First-principles data

crystal; space group; case; functional; result
ordered Mg0.5Zn0.5O; P4/mmm; -0.75% equibiaxial strain in (001); WC; "energy relative to the unstrained cell 1.281 meV/atom; mean in-plane stress, positive in tension -2.229 GPa"
BAs; P6_3/mmc; +1% equibiaxial strain in (0001); rev-vdW-DF2; "energy relative to the unstrained cell 4.768 meV/atom; mean in-plane stress, positive in tension 4.132 GPa"
ZnGeN2; R3m; +2% uniaxial strain along [0001], other dimensions held; MACE-MPA-0+D3(BJ) (machine-learned potential); "energy relative to the unstrained cell 4.507 meV/atom; uniaxial stress, positive in tension 6.075 GPa"
wurtzite CuI; -; +1.6% [0001] uniaxial strain, lateral dimensions fixed; GFN1-xTB (tight binding); "energy relative to the unstrained cell 2.088 meV/atom; uniaxial stress, positive in tension 1.425 GPa"
ordered Sn0.3Ge0.3Si0.4; Imm2; -0.75% equibiaxial strain in (001); GFN1-xTB (tight binding); "energy relative to the unstrained cell 0.880 meV/atom; mean in-plane stress, positive in tension -0.658 GPa"
ordered Hf0.5Zr0.5SiO4; I-4m2; -3% equibiaxial strain in (001); DFT-LDA; "energy relative to the unstrained cell 27.52 meV/atom; mean in-plane stress, positive in tension -14.51 GPa"
GaSb; -; +3% equibiaxial strain in (001); DFT (PBEsol); "energy relative to the unstrained cell 11.80 meV/atom; mean in-plane stress, positive in tension 2.231 GPa"
Zn2SeTe; P3m1; -1.5% biaxial strain in the (11-20) plane; PBE+D3; "energy relative to the unstrained cell 3.352 meV/atom; mean in-plane stress, positive in tension -1.260 GPa"
Cu2CN2; I4/mmm; -2.25% biaxial strain in the (100) plane; DFT (PBEsol); "energy relative to the unstrained cell 7.058 meV/atom; mean in-plane stress, positive in tension -4.069 GPa"
Zr2SSeTe2; P3m1; +2% uniaxial strain along [1-100]; PBE+D3(BJ); "energy relative to the unstrained cell 2.522 meV/atom; uniaxial stress, positive in tension 1.572 GPa"
Hf2N; P42/mnm; +2.4% biaxial strain in the (110) plane, other dimensions held; PET-OMat-S (machine-learned potential); "energy relative to the unstrained cell 23.26 meV/atom; mean in-plane stress, positive in tension 9.426 GPa"
Hf2CoNi3Si4; C222; -2.25% biaxial strain in the (100) plane, other dimensions held; SevenNet-l3i5 (machine-learned potential); "energy relative to the unstrained cell 20.76 meV/atom; mean in-plane stress, positive in tension -11.50 GPa"